* Al3Co2 (space group P-3m1, #164): G₀W₀@r2SCAN inelastic lifetime τ of 2 eV electrons in the G0W0 approximation 4.0 fs, hot-electron inelastic mean free path at 2 eV calculated with G0W0 3.03 nm, hot-electron inelastic mean free path at 5 eV calculated with G0W0 2.0 nm, quasihole lifetime at 2 eV from one-shot GW 1.8 fs, inelastic mean free path (IMFP) of 2 eV holes from G₀W₀ 0.3 nm
* Ta2SbO6F (space group Imma, #74): DD-r2SCANH with spin-orbit coupling lowest direct band-to-band transition energy minus band gap in DD-r2SCANH 0.24 eV
* ScHfN (space group P-6m2): r2SCAN red-green coordinate a* minus yellow-blue coordinate b* -7.6
* Cd2TeS (space group P-4m2, #115): r2SCAN+rVV10 mean atomic volume 29.5 Å³/atom
* Ta2Sr4O9 (space group P-3c1, #165): r2SCAN phonon thermal conductivity κph in the direction where it is highest, from the Boltzmann equation with r2SCAN at room temperature 2.05 W/m-K
* Mg5Te4S (space group I-4), temperature: 300: r2SCAN+rVV10 c-axis lattice thermal conductivity at room temperature from the Boltzmann transport equation with r2SCAN 7.05 W/m-K
* CdF2 (space group P42/mnm, #136): r2SCAN0 magnetic moment 0.00 Bohr magnetons per atom
* LiNbO2 (space group P63/mmc): r2SCAN maximum zone-center phonon frequency without the nonanalytic correction 715 1/cm, absolute Raman efficiency of the dominant line in the 700–1400 cm⁻¹ window 0.0 10⁻⁹ per cm and steradian, total Raman efficiency S_tot in the 700–1400 cm⁻¹ window without LO lines 0.0 10⁻⁹ per cm and steradian
* Ga2ZnS4 (space group I-4, #82), temperature: 300: Boltzmann equation in PET-MAD, on a structure that the potential relaxed and DFT didn't off-diagonal share of the lattice thermal conductivity at room temperature in an MLIP-based BTE calculation 0.50 %, 4-phonon scattering normalised by total scattering for heat-transporting modes at room temperature (phonon Boltzmann equation, MLFF) 7.1 %, cutoff MFP giving half of the total lattice thermal conductivity at room temperature by the BTE with a machine-learned force field 158.9 nm, phonon thermal conductivity along a at room temperature from the BTE with MLIP force constants 12.79 W/m-K, MLIP-BTE κl ∥ b at room temperature 12.79 W/m-K, MLIP-based BTE lattice thermal conductivity along c at room temperature 16.90 W/m-K
* HgAg2GeSe2S2 (space group C2, #5): phonons at Γ and the response to a field (r2SCAN) εs (AMSET input) 15.6, effective PO phonon energy ħω_PO 14 meV
* Sr(N3)2 (space group Fddd): r2SCAN with independent particles and HSE06's gap, where absorption reaches 1 per μm (remark: 0.38 eV above the gap) photon energy at α = 1 × 10⁴ cm⁻¹ 5.38 eV
* SrCu3As2 (space group C2/m): r2SCAN computed electronic band gap 0.00 eV
* Sn2Cd2Sb3As (space group C2, #5): HSE06 (remark: without spin-orbit coupling) computed electronic band gap 0.16 eV
* CsSb2S4 (space group P-1, #2): strained cells' levels (r2SCAN, without spin-orbit coupling) electron deformation potential 2.1 eV
* GdTbP2O8 (space group I-4m2, #119): HSE06 (remark: 4f levels left out) computed direct gap Eg^dir 7.82 eV, computed band gap with SOC 7.46 eV
* Hf2TiN (space group P63/mmc): r2SCAN photon-energy span of the hyperbolic band 0.00 eV, C*ab 1, L* 74, CIE a* 1, color coordinate b* -1, minimum plasma frequency over polarization directions 3.21 eV
* Y2SbSe (space group Pmmn, #59): r2SCAN E_f -1.71 eV per atom
* Ti4HfN4 (space group I4/m, #87): r2SCAN+Gutzwiller Gutzwiller mass enhancement m*/m 1.06, Sommerfeld coefficient γ per formula unit in the Gutzwiller approximation 10.3 mJ/(mol K²), RMS local magnetic moment along one axis on the most magnetic site (Gutzwiller approximation) 1.44 Bohr magnetons
* Ga2Se5 (space group C2/m, #12): HSE06 computed electronic band gap 1.96 eV
* Pd3IrHf2 (space group P4mm, #99): r2SCAN magnetic moment 0.00 Bohr magnetons per atom
* VRuO4 (space group Cmmm, #65): r2SCAN B0 254 GPa
* GaScO3 (space group P63cm, #185): r2SCAN, harmonic frequency of the lowest-lying optic mode at the Brillouin-zone centre (r²SCAN, imaginary taken as negative) 115 1/cm, highest optical phonon frequency at the Gamma point calculated with r2SCAN without LO/TO splitting 718 1/cm, lowest cell-doubling phonon frequency (r2SCAN, negative if imaginary) 68 1/cm, wavenumber of the largest imaginary mode at the r²SCAN level (written as negative, 0 if absent) 0 1/cm, phonon cutoff frequency from r2SCAN 734 1/cm, r²SCAN mean phonon frequency 381 1/cm
* ZnYb2Se4 (space group Fd-3m, #227): r2SCAN Λ50 at room temperature (phonon BTE, r2SCAN) 92.2 nm, 4-phonon to total scattering rate ratio for heat-carrying modes (phonon BTE, r2SCAN, 300 K) 10.3 %
* Ir5FeMg2B2 (space group P4/mbm, #127): r2SCAN mean atomic volume 12.8 Å³/atom